DFT results

Task: estimate the r²SCAN+rVV10 result for Sr3Ce2ThP6 (C2/m).
Answer: volume 26.8 Å³ per atom